Calculated properties

HSE06 ΔSCF run on amorphous SiO2 on amorphous InGaZnO4, O atom (bonded to 2 O at 1.40 to 1.41 Å with an angle of 107°; bonded to the added O; 6.2 Å into the amorphous InGaZnO4 from the other interface) at interstitial O (charge +2; 6.2 Å into the amorphous InGaZnO4 from the interface) in a stack (remark: atoms' shifts narrowly missed their lab check; one small model of the interface; includes a wider rearrangement of the stack; an unsure alignment; atoms move off their sites) finished: core-level O 1s binding-energy shift (relative to the mean line inside the amorphous InGaZnO4 without the defect) = 5.14 eV
rev-vdW-DF2 run on OH-terminated α-cristobalite SiO2(101) with 4.9 single Si-OH groups per nm², band of the rock of CH2 bonded to two C (mixed with the bend of CH bonded to two C and Ir; the higher in wavenumber of 2 such; one mode per cell) at the reacting site after the step O-H* + Ir(MeCp)(chd) → O-Ir(chd)* + MeCpH (chd = 1,3-cyclohexadiene), cell area 1.6 nm² (remark: not checked against measurements; the product may have lower forms) finished: infrared intensity (per cell, field normal to the surface) = 0.4 km/mol
r2SCAN+rVV10 run on hydroxylated MgO(111) at a bridging-OH coverage of 13.1 per nm², band of the antisymmetric C-H stretch of CH3 bonded to N (3 modes per cell) at the reacting site after the step O-H* + Hf(NMe2)4 → O-Hf(NMe2)3* + HNMe2, cell area 0.9 nm² (remark: such values missed their lab check in r2SCAN+rVV10; the product may have lower forms) finished: harmonic wavenumber of the band's lowest mode = 3043 cm-1, harmonic wavenumber of the band's highest mode = 3067 cm-1
ωB97X-D3(BJ) run on transition state for gas-phase ligand exchange between MoH(O)2F and SiH4 to give MoH2(O)2 and SiH3F, singlet PES finished: magnitude of the imaginary frequency = 320 cm-1, Mo-Si distance (additional bond between the two reactants) = 2.99 Å, Mo-Si Mayer bond order (additional bond between the two reactants) = 0.23, total Hirshfeld charge on the first reactant's atoms = -0.05 e